DFT results

Rb₂ZrS₃ (space group No. 63) was studied in r2SCAN+rVV10, where its largest Brillouin figure n⁷p²/ρv equals 908.2 10⁻⁹ m² s/kg, its change of the mean refractive index with pressure equals 29.68 10⁻³ per GPa and its largest acousto-optic figure of merit for longitudinal sound equals 65.3 10⁻¹⁵ s³/kg.

Within r2SCAN+rVV10, CuInAl₄S₈ (space group No. 160) is found to have a largest Brillouin figure n⁷p²/ρv of 66.9 10⁻⁹ m² s/kg, a change of the mean refractive index with pressure of 1.06 10⁻³ per GPa, a largest stress-optic coefficient of 11.6 per TPa and a largest acousto-optic figure of merit for longitudinal sound of 0.60 10⁻¹⁵ s³/kg.

Rb₃Ta₂NCl₁₀ (space group No. 139) was studied in r2SCAN+rVV10, where its largest Brillouin figure n⁷p²/ρv equals 422.9 10⁻⁹ m² s/kg, its change of the mean refractive index with pressure equals 38.60 10⁻³ per GPa, its largest stress-optic coefficient equals 27.7 per TPa and its largest acousto-optic figure of merit for longitudinal sound equals 57.32 10⁻¹⁵ s³/kg.

Within DFT-r2SCAN, Pr₃Ga₅O₁₂ (space group No. 6) is found to have a largest Brillouin figure n⁷p²/ρv of 11.7 10⁻⁹ m² s/kg, a change of the mean refractive index with pressure of 0.29 10⁻³ per GPa, a largest stress-optic coefficient of 3.21 per TPa and a largest acousto-optic figure of merit for longitudinal sound of 0.69 10⁻¹⁵ s³/kg.

Within r2SCAN+rVV10, Rb₂Se₃ (space group No. 36) is found to have a largest Brillouin figure n⁷p²/ρv of 5688 10⁻⁹ m² s/kg, a change of the mean refractive index with pressure of 106.57 10⁻³ per GPa, a largest stress-optic coefficient of 103.7 per TPa and a largest acousto-optic figure of merit for longitudinal sound of 483.62 10⁻¹⁵ s³/kg.

Cs2MoS4 (space group Pnma) was studied in r2SCAN+rVV10, where its largest Brillouin figure n⁷p²/ρv equals 1214.3 10⁻⁹ m² s/kg, its change of the mean refractive index with pressure equals 69.85 10⁻³ per GPa, its largest stress-optic coefficient equals 45.29 per TPa and its largest acousto-optic figure of merit for longitudinal sound equals 163.8 10⁻¹⁵ s³/kg.

cesium bisulfide (CsHS) (space group No. 87) was studied in r2SCAN+rVV10, where its largest Brillouin figure n⁷p²/ρv equals 388.7 10⁻⁹ m² s/kg, its change of the mean refractive index with pressure equals 38.49 10⁻³ per GPa, its largest stress-optic coefficient equals 9.46 per TPa and its largest acousto-optic figure of merit for longitudinal sound equals 32.7 10⁻¹⁵ s³/kg.

Ca₂IClF₂ (space group No. 99) was studied in r2SCAN+rVV10, where its largest Brillouin figure n⁷p²/ρv equals 179.9 10⁻⁹ m² s/kg, its change of the mean refractive index with pressure equals 17.96 10⁻³ per GPa, its largest stress-optic coefficient equals 11.8 per TPa and its largest acousto-optic figure of merit for longitudinal sound equals 22.72 10⁻¹⁵ s³/kg.

Within r2SCAN+rVV10, SrGeSeS (space group No. 4) is found to have a largest Brillouin figure n⁷p²/ρv of 23775 10⁻⁹ m² s/kg, a change of the mean refractive index with pressure of 68.87 10⁻³ per GPa, a largest stress-optic coefficient of 81.54 per TPa and a largest acousto-optic figure of merit for longitudinal sound of 615.51 10⁻¹⁵ s³/kg.

Within r2SCAN+rVV10, Ba₆N₃HI₂ (space group No. 164) is found to have a largest Brillouin figure n⁷p²/ρv of 1508.7 10⁻⁹ m² s/kg, a change of the mean refractive index with pressure of 21.68 10⁻³ per GPa, a largest stress-optic coefficient of 59.76 per TPa and a largest acousto-optic figure of merit for longitudinal sound of 30.2 10⁻¹⁵ s³/kg.

lanthanum orthotantalate (LaTaO₄) (space group No. 57) was studied in r2SCAN+rVV10, where its largest Brillouin figure n⁷p²/ρv equals 461.9 10⁻⁹ m² s/kg, its change of the mean refractive index with pressure equals 2.65 10⁻³ per GPa, its largest stress-optic coefficient equals 12.03 per TPa and its largest acousto-optic figure of merit for longitudinal sound equals 18.8 10⁻¹⁵ s³/kg.

Within r2SCAN+rVV10, SrPbS₂ (space group No. 141) is found to have a largest Brillouin figure n⁷p²/ρv of 2839 10⁻⁹ m² s/kg, a change of the mean refractive index with pressure of 18.47 10⁻³ per GPa, a largest stress-optic coefficient of 35.12 per TPa and a largest acousto-optic figure of merit for longitudinal sound of 58.17 10⁻¹⁵ s³/kg.